Crystal	Symmetry	Case	Functional	Remark	Result
Ba2ZrTiO6	Pmm2	at 4 GPa	PBEsol	-	longest distance from Ti to its first shell of neighbours 2.041 Å; change in volume -2.490 %
rhombohedral ZnZrSb2	R3m	-	PET-OMAD-S (machine-learned potential)	-	volume 30.6 Å³/atom
orthorhombic SnBi2Se2S	Imm2	-	PBE	-	longest distance from Sn to its first shell of neighbours 3.114 Å
trigonal GaB3N2As2	P3m1	-	LDA	-	density of states within about 0.2 eV of the Fermi level 0.161 states/eV per atom
tetragonal SrPbF4	P4/nmm	-	r2SCAN+D3(BJ)	doubtful	lattice constant a 4.451 Å; lattice constant c 9.632 Å
hexagonal Sn (tin)	P63/mmc	-	PBE	-	density of states within about 0.2 eV of the Fermi level 0.037 states/eV per atom
rock-salt strontium telluride	Fm-3m	-	PET-OMat-S (machine-learned potential)	-	shear modulus (Hill average) 20.17 GPa; Young's modulus (Hill average) 50.41 GPa; elastic constant C11 75.62 GPa; elastic constant C12 12.57 GPa; elastic constant C44 14.84 GPa; Poisson's ratio (Hill average) 0.250
monoclinic HfNbSe4	P2/m	-	PBE+D3(BJ)	-	volume 22.2 Å³/atom
hexagonal Co3Cu	P-6m2	-	SevenNet-0 (machine-learned potential)	without LO-TO splitting	top optical phonon 227 cm-1
tetragonal Ba2TiSnO6	P4/mmm	+3% (001) biaxial strain, out-of-plane dimension fixed	PBEsol	-	calculated smallest direct gap 1.760 eV
monoclinic Ge2CdZnO4	Cm	-	HSEsol	-	calculated band gap 1.77 eV
trigonal ordered In0.25Al0.75N	P3m1	-	PBEsol	-	energy of formation -1.06 eV/atom
Cr3Se4	-	2D sheet	PBEsol	-	density of states within about 0.2 eV of the Fermi level 0.458 states/eV per atom; spin polarisation near the Fermi level 92.88 %; largest spin moment on one atom 3.285 μB
orthorhombic ordered TiSi0.5Ge0.5	Pmmm	-3% uniaxial strain parallel to [001]	PBE	-	density of states within about 0.2 eV of the Fermi level 0.568 states/eV per atom
orthorhombic GaNbO4 (gallium niobate)	Cmmm	+0.5% (001) biaxial strain	PBE	-	lattice constant a 6.580 Å; lattice constant b 6.834 Å; lattice constant c 3.031 Å; density 5.523 g/cm³; mean distance to the nearest neighbour 1.995 Å; shortest distance from O to its first shell of neighbours 1.992 Å
SnSi3	R3m	-3% uniaxial strain along [0001]	RPBE	-	energy relative to the unstrained cell 9.890 meV/atom; uniaxial stress, positive in tension -4.223 GPa
C (carbon)	-	2D sheet, uniaxially strained by +3% along a shortest lattice vector, transverse dimensions unchanged	GFN1-xTB (tight binding)	-	energy relative to the unstrained cell 26.06 meV/atom; uniaxial stress, positive in tension 10.34 N/m
monoclinic ordered Ge1.5Si1.5N4	Pm	-0.75% uniaxial strain parallel to [010]	WC	-	calculated smallest direct gap 3.368 eV
tetragonal PdO2 (palladium dioxide)	I41/amd	-0.5% uniaxial strain parallel to [001]	CHGNet 0.3.0 (machine-learned potential)	-	volume 13.0 Å³/atom
orthorhombic Mg2BiVO6	Cmcm	-	r2SCAN	-	net moment 0.00 μB/atom
Si	Pm-3m	started as R-3m	rev-vdW-DF2	-	density of states within about 0.4 eV of the Fermi level 0.449 states/eV per atom; energy relative to the Pm-3m structure 3.89 meV/atom
tetragonal SnZnO2	P4mm	-	rev-vdW-DF2	-	mean electron mass 0.34 m_e
tetragonal TiHfCN	P4/mmm	+0.8% uniaxial strain parallel to [001]	PBE	-	volume 11.2 Å³/atom
orthorhombic TaMnB2	Amm2	+1.5% (010) biaxial strain, out-of-plane dimension fixed	r2SCAN	-	density of states within about 0.2 eV of the Fermi level 0.261 states/eV per atom; mean Fermi velocity 4.107 10⁵ m/s; spin polarisation near the Fermi level 13.53 %; largest spin moment on one atom 2.484 μB